DFT results

SnGe (space group F-43m), neutral Sn interstitial, 32-atom cell / rev-vdW-DF2 / density of electronic states g(E) within roughly 0.4 eV on either side of the Fermi level 0.234 states/eV per atom
WMoCuAl5 (space group P4/mmm), Co_W, substituted fraction x = 1/4 / PBEsol / density of electronic states g(E) within roughly 0.4 eV on either side of the Fermi level 0.229 states/eV per atom